{"formula": "ZrTiAg intermetallic", "sg": "I4mm, #107", "case": "+2% uniaxial strain along [100], other dimensions held", "xc": "r²SCAN", "lowest zone-center optical phonon frequency (negative if imaginary) [cm⁻¹]": 118.3}